Computed values

When Ti4MnPd3 (space group P4/mmm) is calculated with r2SCAN+rVV10 (remark: doubtful: the cells may be in different spin or electronic states, so their differences needn't come from the stated change), the density of states within about 0.2 eV of the Fermi level is 1.042 states/eV per atom.
We ran PBEsol on NbRu₃O₈ (space group C2/m) (under 10 GPa) and found that its volume is 10.3 Å³ per atom.
When Mn₃Cu (space group Pmmn) is calculated with PBEsol (remark: doubtful), the formation energy is 0.14 eV per atom.
When SnPtS4 (space group Imma) is calculated with SG4, the mean electron effective mass is 0.45 electron masses.
When Fe₅Ga₂Al (space group I4/mmm) (ferromagnetically ordered) is calculated with rMS-RPBEl (remark: doubtful: it relaxed to a cell whose proportions differ from the given one's by over 8%), the volume is 12.4 Å³ per atom.
When CdScPdNi (space group F4̄3m) is calculated with r²SCAN, the volume is 16.2 Å³ per atom.
When GdCoGe3 (space group Cmmm) is calculated with PBEsol, the Poisson's ratio (Hill average) is 0.264, the longitudinal speed of sound in a polycrystal is 4.842 km/s, the transverse speed of sound in a polycrystal is 2.743 km/s and the elastic Debye temperature is 348.3 K.
When SrLi₂Pt (space group Cmcm) is calculated with r²SCAN, the volume is 22.7 Å³ per atom.
When TaRu (space group P4/mmm) (-0.75% uniaxial strain along [001]) is calculated with HSE06, the density of states within about 0.2 eV of the Fermi level is 0.651 states/eV per atom and the mean Fermi velocity is 7.723 10⁵ m/s.
We ran HSE06 on TaMoN₂ (space group Pmm2) (Pmm2 site ordering, fraction of unlike pairs = 50%) (remark: doubtful: it includes the strain energy of another functional's geometry) and found that its energy relative to the Pmm2 order with 17% unlike pairs is -17.64 meV/atom.
When Hf3Zr5C4S2O2 (space group Pm) is calculated with PBEsol, the formation energy is -1.64 eV per atom.
When antiperovskite FeCo₃N (ε_[110] = +2.4%, uniaxial) is calculated with PET-OMat-S (machine-learned potential), the volume is 10.5 Å³ per atom.